{"compound": "InZnIr", "space_group": "Pmmm, no. 47", "method": "r2SCAN", "closest Ir–Zn contact distance [Å]": 2.58, "closest Ir–In contact distance [Å]": 2.72}
{"compound": "WBiO2", "space_group": "R-3m, no. 166", "method": "r2SCAN+U", "density of states at the Fermi level [per eV per atom]": 0.13}